Calculated properties

trigonal Zn2MgO3 in P3m1, no. 156, Zn-site Ga (Ga_Zn) (site 1 of 2), 1 out of 8
functional: GGA-PBEsol
substitution energy: -0.14 eV

triclinic In3As2Sb in P1, no. 1, In-site Zn (Zn_In) (site 4 of 6), 1 out of 12
functional: PET-OMAD-S (machine-learned potential)
substitution energy: 0.31 eV

cubic Zn8Ag5 in I-43m, no. 217, Zn-site Mg (Mg_Zn) (12-fold site), 1 out of 16
functional: GGA-PBEsol
substitution energy: -0.34 eV

orthorhombic WMg in Cmmm, no. 65, Mg-site Cd (Cd_Mg), -1% biaxial strain in the (010) plane, 1/18 doping
functional: GGA-PBE
remark: doubtful: it includes the strain energy of another functional's geometry
substitution energy: 0.09 eV

orthorhombic Ni2Co2Si7Ge in Fmm2, no. 42, Si-site Cu (Cu_Si) (site 1 of 5), 1 out of 14
functional: r2SCAN meta-GGA
substitution energy: 1.20 eV

rocksalt ScS, S-site Br (Br_S), 1 out of 16
functional: r2SCAN meta-GGA
substitution energy: 2.24 eV

trigonal Hg3Cd3Se2Te4 in P3m1, no. 156, Cd-site Ag (Ag_Cd) (next to 3 Se and 1 Te), 1 out of 9
functional: SevenNet-l3i5+D3(BJ) (machine-learned potential)
substitution energy: 1.02 eV

rhombohedral Re2PbO6 in R-3m, no. 166, Re-site Bi (Bi_Re), 1 out of 6
functional: GGA-PBE
remark: doubtful
substitution energy: 1.30 eV

cubic pyrochlore Y2Ge2O7, Ge-site Al (Al_Ge), 1 out of 8
functional: PET-OMat-S+D3(BJ) (machine-learned potential)
substitution energy: -2.08 eV

tetragonal Ir2BaP2 in I4/mmm, no. 139, P-site S (S_P), 1 out of 10
functional: r2SCAN meta-GGA
remark: doubtful: it includes the strain energy of another functional's geometry
substitution energy: 0.99 eV

monoclinic Al6AsP2Sb3 in Cm, no. 8, As-site Te (Te_As), 1 out of 4
functional: r2SCAN meta-GGA
remark: doubtful: it includes the strain energy of another functional's geometry
substitution energy: 0.91 eV

WMo2S4Se2 in P3m1, Br substituting for Se (next to 3 Mo), 1 in 8
functional: GGA-PBEsol
remark: doubtful: it includes the strain energy of another functional's geometry
substitution energy: 1.11 eV

orthorhombic ordered Ge0.5Si0.5O2 in Cmmm, no. 65, Si-site Ag (Ag_Si), 1 out of 4
functional: PBE+D3
substitution energy: 9.62 eV

GeBi2Te4 in R3m, Si substituting for Bi (site 2 of 2), 1 in 8
functional: MACE-MPA-0 (machine-learned potential)
remark: doubtful: it includes the strain energy of another functional's geometry
substitution energy: 1.03 eV

tetragonal Co9S8 in I4/mmm, no. 139, Co-site Cu (Cu_Co) (6-fold site), 1 out of 18
functional: SevenNet-0 (machine-learned potential)
substitution energy: 1.03 eV

zincblende GaN in F-43m, no. 216, Ga-site In (In_Ga), 1 out of 16
functional: MACE-MPA-0 (machine-learned potential)
substitution energy: 1.38 eV

cubic Ge3N4 in I-43d, no. 220, N-site C (C_N), 1 out of 16
functional: rSCAN
remark: doubtful: it includes the strain energy of another functional's geometry
substitution energy: 2.25 eV

chalcopyrite GaAgTe2, Ag-site Zn (Zn_Ag), 1 out of 8
functional: GGA-PBE
remark: doubtful: it includes the strain energy of another functional's geometry
substitution energy: 0.25 eV

hexagonal SnCu3 in P63/mmc, no. 194, Sn-site Sb (Sb_Sn), 1 out of 6
functional: DFT-LDA
remark: doubtful: it includes the strain energy of another functional's geometry
substitution energy: 0.21 eV

trigonal HgCdSSe in P3m1, no. 156, Se-site P (P_Se), 1 out of 9
functional: SevenNet-l3i5 (machine-learned potential)
substitution energy: 1.37 eV

orthorhombic Ti2ZrBa3O9 in Cmm2, no. 35, O-site N (N_O) (next to 2 Ti), 1 out of 18
functional: SevenNet-l3i5 (machine-learned potential)
substitution energy: 4.98 eV

tetragonal perovskite TiPbO3, Ti-site Zr (Zr_Ti), 1 out of 6
functional: DFT-LDA
remark: doubtful: it includes the strain energy of another functional's geometry
substitution energy: -0.61 eV

trigonal ordered Ge0.625Si0.375 in P3m1, no. 156, Ge-site Bi (Bi_Ge) (site 4 of 5), 1 out of 45
functional: PET-OMat-S (machine-learned potential)
substitution energy: 1.19 eV

monoclinic Al4ScYN6 in Cm, no. 8, N-site Ge (Ge_N) (site 2 of 4), 1 out of 18
functional: MACE-MPA-0 (machine-learned potential)
substitution energy: 6.14 eV

tetragonal SnZrBa2O6 in P4/mmm, no. 123, Sn-site Sb (Sb_Sn), 1 out of 4
functional: GGA-PBE
substitution energy: 1.37 eV

ScInN2 in P4/mmm, Co substituting for In, 1 in 8
functional: PET-OMat-S (machine-learned potential)
substitution energy: 0.88 eV

rhombohedral Sb2Te3 in R-3m, I substituting for Te (3-fold site), 1 in 21
functional: PET-OMAD-S (machine-learned potential)
remark: doubtful: it includes the strain energy of another functional's geometry
substitution energy: -0.35 eV

hexagonal MoSSe in P-6m2, no. 187, Mo-site Bi (Bi_Mo) (next to 6 S), 1 out of 8
functional: optB88-vdW
remark: doubtful: it includes the strain energy of another functional's geometry
substitution energy: 5.16 eV

SiC in Imm2, In substituting for Si (site 2 of 3), 1 in 15
functional: SevenNet-0 (machine-learned potential)
substitution energy: 1.36 eV

trigonal MoVSTe3 in P3m1, no. 156, Te-site I (I_Te) (site 2 of 3), 1 out of 12
functional: vdW-DF-cx
remark: doubtful: it includes the strain energy of another functional's geometry
substitution energy: -0.65 eV

trigonal Ga4Te2SeS in P3m1, no. 156, Ga-site Ge (Ge_Ga) (site 1 of 4), 1 out of 16
functional: PET-OMat-S+D3(BJ) (machine-learned potential)
substitution energy: 1.28 eV

triclinic GeSi2 in P1, no. 1, Si-site B (B_Si) (site 2 of 8), 1 out of 16
functional: PET-OMat-S (machine-learned potential)
substitution energy: 0.65 eV